Simulation summary

At the DFT-PBEsol level, the Na₂RbSbO₄(1 0 0) surface [I4̄2m] (14.9 Å film) shows an ionization potential of 6.3 eV. According to DFT-PBEsol, the InB₂P₂As(112̄0) surface [P3m1] (3.5 Å film) has an ionization potential of 5.5 eV. According to DFT-r2SCAN, the TlOsO₃(112̄0) surface [R3̄] (10.9 Å film) has an ionization potential of 4.3 eV. According to MS2, the AgScSrTe₃(1 0 0) surface [P2₁/m] (16.2 Å film) has an ionization potential of 5.2 eV. According to r²SCAN+D3(BJ), the point defect Te_Br in a sheet of Sc₂O₂ClBr (1 in 4) (remark: doubtful) has an ionization potential of 6.5 eV. At the r²SCAN+D4 level, an ultrathin sheet of UB₂O₆ [C2] (1 layer) shows an ionization potential of 8.2 eV. According to DFT-r2SCAN, the CdBeSe₂(1 0 0) surface [Pmn2₁] (9.7 Å film) has an ionization potential of 6.1 eV. At the WC level, the HgCu₂SiS₃Se(0 1 0) surface [Cm] (15.5 Å film) shows an ionization potential of 5.5 eV. According to DFT-HSE06, the Tl₂YNaCl₆(101̄0) surface [R3̄] (8.7 Å film) has an ionization potential of 7.1 eV. At the vdW-DF3-opt1 level, the AlAsO₄(1 0 0) surface [Cmmm] (6.0 Å film) shows an ionization potential of 8.1 eV. According to DFT-PBEsol, the NaC(0 1 0) surface [Immm] (8.1 Å film) has an ionization potential of 5.1 eV. At the DFT-HSE06 level, the MnHfO₄(0 1 0) surface [P2/c] (5.1 Å film) (remark: not the ground state) shows an ionization potential of 8.4 eV. According to vdW-DF3-opt2, the CdNa₂SiSe₄(1 0 0) surface [I4̄2m] (11.2 Å film) has an ionization potential of 6.1 eV. At the DFT-HSE06 level, the CsBr(112̄0) surface [P6₃/mmc] (12.4 Å film) shows an ionization potential of 5.8 eV. In experiments on CsBr (Pm-3m), the ionisation energy is 7.29 eV (photoelectric threshold). According to DFT-HSE06, the Al₂Ga₃N₂Sb₃(0 1 0) surface [Cm] (3.8 Å film) has an ionization potential of 5.6 eV. According to vdW-DF3-opt2, the Sc₄GeO₈(1 0 0) surface [C2/m] (15.1 Å film) has an ionization potential of 8.0 eV. According to WC, a film with its surfaces parallel to the (010) planes of Sn₂SrSe₃ (about 11 Å thick (on the ordered crystal's own axes)) has an ionization potential of 4.4 eV. At the HISS level, the (11-20) surface of K6AsBi [P-6m2] (8.9 Å film) shows an ionization potential of 2.7 eV. At the r²SCAN+D4 level, the Sr₂BaO₃(1 0 0) surface [Immm] (5.5 Å film) shows an ionization potential of 2.8 eV. At the DFT-HSE06 level, a (010) film of Cs2HOCl (about 9 Å thick (on the ordered crystal's own axes), with Rb for the outermost Cs) shows an ionization potential of 5.8 eV. According to DFT-PBEsol, the Al₃AsSb₂(101̄0) surface [P6₃mc] (7.3 Å film) has an ionization potential of 4.9 eV. At the GAM level, the (100) surface of Ga5As2Sb3 [I-4m2] (6.3 Å film) shows an ionization potential of 4.5 eV. At the DFT-PBEsol level, a (10-10) film of AlSiO3 (about 8 Å thick (on the ordered crystal's own axes), with Te for the outermost O) shows an ionization potential of 3.6 eV. At the DFT-r2SCAN level, the point defect Ir_Rh in a sheet of RhSbS₃ (1 in 8) shows an ionization potential of 5.2 eV. At the DFT-PBEsol level, the (001) surface of SrOsO3 [C2/m] (4.1 Å film) shows an ionization potential of 4.1 eV. According to DFT-HSE06, the Cd₂Mg₂S₃Te(112̄0) surface [P3m1] (6.3 Å film) has an ionization potential of 6.0 eV. At the DFT-HSE06 level, the (11-20) surface of Sr2Au2PAs [P-6m2] (11.0 Å film) shows an ionization potential of 3.9 eV. According to DFT-PBEsol, the (100) surface of RbLiZnO2 [I-4m2] (7.0 Å film) has an ionization potential of 4.5 eV. At the DFT-PBEsol level, the (010) surface of In2Al3As5 [Cm] (6.2 Å film) shows an ionization potential of 5.2 eV. At the DFT-HSE06 level, the BiAgSrSe₃(0 1 0) surface [P2₁/m] (10.4 Å film) shows an ionization potential of 5.9 eV. At the DFT-r2SCAN level, an ultrathin sheet of V₂Pd₃S₈ shows an ionization potential of 7.2 eV. At the SCAN+rVV10 level, the Mg₂CaS₃(0 1 0) surface [Immm] (8.1 Å film) shows an ionization potential of 5.5 eV.